Crystal; Symmetry; System; Theory; Result
In2FeCo9N3; P-3m1; -; GGA-PBEsol; energy of formation -0.13 eV/atom
Zr5In3; -; thin (110)-oriented layer, ~8 Å thick ({101} of the parent tetragonal lattice), outermost In replaced by Al; HSE06 hybrid DFT; density of states within about 0.2 eV of the Fermi level 0.952 states/eV per atom